Computed values

When cubic Ga$_{12}$Mn [Im$\bar{3}$] is calculated with HSE, the total magnetic moment per atom is 0.23 μB per atom.

We ran r²SCAN on cubic RuCaSr$_{2}$O$_{6}$ [Fm$\bar{3}$m] (remark: not the ground state) and found that its total magnetic moment per atom is 0.20 μB per atom.

We ran MS-PBEl on a freestanding sheet of monoclinic VHfSe$_{3}$Te [Cm] (2 layers) and found that its total magnetic moment per atom is 0.23 μB per atom.

We ran HSE on a (110)-oriented slab of AlCuPtMn (about 11 Å thick, with Ga for the outermost Al) and found that its total magnetic moment per atom is 1.10 μB per atom.